bare (0001)-oriented β-Si₃N₄ surface, F atom (in F4Mo; bonded to Mo, and to Si of the surface) of reacted MoF6 (split into F3Mo (on N) and 3 × F (on Si)), adsorbed at an areal density of 0.67/nm² by PBEsol ΔSCF on r2SCAN+rVV10 geometries (remark: its lab check passed, but had no case like this; the surface is metastable, as it has a lower form; other products may be lower) → binding energy E_b of the fluorine 1s level with respect to the vacuum level of the surface without adsorbates (calibrated to one measured line) 692.55 eV
amorphous InGaZnO4 with 6.9 OH per nm², reaction O-SnBr3* + H2O → O-SnBr2(OH)* + HBr (co-reactant's ligand exchange; following O-H* + SnBr4 → O-SnBr3* + HBr; the grafted Sn is bonded to three O of the surface), 1.16 nm² cell by rev-vdW-DF2//r2SCAN+rVV10 (remark: not checked against measurements; one patch of a glass that a learned potential made) → adsorption energy of the reactant before it reacts (negative values mean binding) -0.96 eV, reaction energy from separated reactants to separated products, best site found 0.31 eV
cubic Y2O3 (Ia-3), Hf on Y's site next to interstitial H, charge 0, on the Y site with 6 O at 2.28 Å, atom: Hf with 6 O at 2.06 to 2.14 Å, part of the defect by HSE06 ΔSCF on r2SCAN geometries (remark: such values missed their lab check, which had only other elements; the frozen core may make Hf's shifts 10 to 20% too large) → Hf 4f BE shift referenced to the hafnium-on-yttrium defect with charge +1 -0.30 eV
HfC (Fm-3m), Ag migration by the interstitial mechanism by PBEsol on r2SCAN geometries (remark: not checked against measurements) → 3D migration barrier 2.84 eV, dissolution energy of Ag at the rate-limiting saddle point (reference: bulk silver) 10.92 eV, true interstitial energy above the ground-state configuration on a host lattice site 1.82 eV, migration barrier for purely interstitial diffusion, without occupying a host lattice site 1.02 eV
wurtzite GaN, tin–lithium defect pair (Sn(Ga)–Li(Ga)), charge 0, spin 1/2, about C1 symmetry, nucleus: Ga with 4 N at 1.92 to 1.95 Å, 1.95 Å from the atom with the most spin by r2SCAN on HSE06 geometries (remark: the isotropic part lacks core polarization; in a test radical the isotropic part was over 25% off the all-electron value) → isotropic hyperfine parameter a(⁶⁹Ga) -96.1 MHz, Ga-69 dipolar hyperfine constant A_dip (A∥ = A_iso + 2A_dip) 2.28 MHz
PdSi (Pnma), structure type MnP, b < a < c, shear plane (001), shear direction [010], all other σ_ij = 0 by RPBE (remark: past the first instability in r2SCAN) → true shear stress τ at γ = 17.5% 6.58 GPa, true shear stress τ at γ = 21% 6.88 GPa, true shear stress τ at γ = 24.5% 7.33 GPa, true shear stress τ at γ = 25.8% 7.43 GPa, true shear stress τ at γ = 28% 7.25 GPa, true shear stress τ at γ = 31.5% 0.55 GPa
h-BN, vacancy–beryllium defect pair (v(N)–Be(B)), at the measured lattice, charge +1, spin 1/2, about Cs symmetry, nucleus: B with 3 N at 1.43 to 1.48 Å, 2.39 Å from the atom with the most spin, mean of 2 alike by HSE06 (remark: this charge is never the stable one; in a test radical the isotropic part was over 25% off the all-electron value) → ¹¹B Fermi contact term A_iso 11.5 MHz, ¹¹B anisotropic hyperfine constant b (A∥ = a + 2b) 1.71 MHz
hydroxylated α-Al₂O₃ substrate, (0001) face, bridging OH site density 15.3 nm⁻², reaction O-AlMe(OiPr)* + O3 → O-AlMe(OCMe2-OOOH)* (oxidant's insertion; following O-H* + AlMe2(OiPr) → O-AlMe(OiPr)* + CH4; the grafted Al is bonded to one O and one OH of the surface), surface supercell of 1.37 nm² by HSE06-D3(BJ)//r2SCAN+rVV10 (remark: not checked against measurements) → reaction energy relative to the separated reactants -2.47 eV, reaction energy at the most stable site found, from separated reactants to product -2.67 eV
amorphous In-Ga-Zn-O (In:Ga:Zn = 3:1:1), O atom (bonded to 3 In and 1 Ga; 3.69 Å from the defect) at interstitial H (charge +1; as a hydroxyl; nearest metals Zn at 2.2 Å, In at 2.4 Å, In at 2.6 Å, Ga at 2.6 Å and In at 2.9 Å) by r2SCAN (remark: not checked against measurements; a learned potential made the glass; without the cell's charged background, about 0.2 eV higher per unit of positive charge; with the core hole its sign may differ) → ΔE_B(O 1s, initial state) with respect to the pristine-film O average 0.44 eV, ΔE_B(O 1s, initial state) with respect to the same site in the defect-free cell 0.08 eV
fluorinated m-HfO₂(-111) at a coverage of 18.3 F atoms nm⁻², surface F atom (bonded to Hf, and to Al of the adsorbate; 0.5 Å below the adsorbate-free surface's top heavy atom) beside intact adsorbed AlMe2(OiPr), adsorbed at an areal density of 0.76/nm² by r2SCAN+rVV10 (remark: the surface is metastable, as it has a lower form; a bond of the surface opens) → bonded F–Hf distance 2.16 Å, r(F_surf–Al_ads) 1.83 Å
single bismuth atom on the (0001) face of zirconium by transition-state theory on RPBE with PBEsol's prefactor (remark: the same calculation in r2SCAN+rVV10 missed its lab check on barriers; the program warned about an electronic state; the slab's magnetism may be an artefact; only a scale, as the barrier is under 3 kT) → adatom hop rate per path along the easy diffusion direction at 25 °C 4.3e+11 s⁻¹, adatom hop rate per path along the easy diffusion direction at 100 °C 5.5e+11 s⁻¹, adatom hop rate per path along the easy diffusion direction at 250 °C 7.3e+11 s⁻¹, adatom hop rate per path along the easy diffusion direction at 400 °C 8.5e+11 s⁻¹
O vacancy near the interface of SiO₂ on strain-relaxed Si₀.₂₅Ge₀.₇₅(001), 1.4 Å into the amorphous SiO2 from interface 1, total charge 0, reaction: Si-Si + H2 → Si-H + H-Si by HSE06 (remark: one path at one site in one model; the reactants have a lower arrangement; not checked against measurements) → forward activation energy 2.61 eV
amorphous gallium zinc oxide with an atomic Ga:Zn ratio of 1:1, O atom (bonded to 1 Ga and 2 Zn; 3.31 Å from the defect) at interstitial H (charge +1; as a hydroxyl; nearest metals Zn at 2.5 Å, Ga at 2.5 Å, Zn at 2.5 Å, Zn at 2.6 Å and Ga at 2.8 Å) by LAK on r2SCAN geometries (remark: such values missed their lab check; a learned potential made the glass; includes a lasting rearrangement of the glass) → ¹⁷O quadrupole coupling constant (C_Q) 4.83 MHz
α-cristobalite SiO₂(101) with a single-silanol density of 4.9 nm⁻², band of the Si-O stretch of OH bonded to Si (mixed with the motion of the slab's own bonds; bend of OH bonded to Ge; 6 modes per cell) at the reacting site before the step Ge-O-H* + HfCl4 → Ge-O-HfCl3* + HCl (earlier: GeCl4 binds at O-H and loses Cl as HCl, then H2O replaces the grafted group's Cl with OH, releasing HCl (three times)), simulation cell of 1.6 nm² by r2SCAN+rVV10 (remark: such values missed their lab check in r2SCAN+rVV10) → intensity-weighted average harmonic wavenumber 921 cm⁻¹, harmonic frequency of the deuterated isotopologue (D replacing H) 888 cm⁻¹
borosilicate glass with four B to 15 Si (modelled as Si30B8O72), reaction B-O + HCl → B-Cl + H-O of one molecule with one B-O bond, at one 1.36 Å bond picked as typical, with the attacked B bonded to 3 O, and the leaving O to 1 B and 1 Si at an angle of 143° to the bond, in the product by r2SCAN+rVV10 (remark: the glass is a bond-switching model) → interatomic distance from the attacked B center to the leaving-group O 2.25 Å, distance of the molecule's chlorine atom from the attacked boron atom 1.80 Å, distance d(Cl–H) between the molecule's Cl and the H being transferred 2.48 Å, distance between the leaving-group oxygen and the transferring hydrogen 0.97 Å
single Ti atom adsorbed at the B step edge (triangular microfacet) of Co(0001) by transition-state theory on r2SCAN+rVV10 with RPBE's prefactor (remark: this method missed its lab check on barriers; the search for paths was incomplete; only a scale, as the barrier is under 3 kT) → ledge-diffusion hop rate per path along the step bottom at 100 °C 1.3e+11 s⁻¹, ledge-diffusion hop rate per path along the step bottom at 250 °C 2.9e+11 s⁻¹, ledge-diffusion hop rate per path along the step bottom at 400 °C 4.4e+11 s⁻¹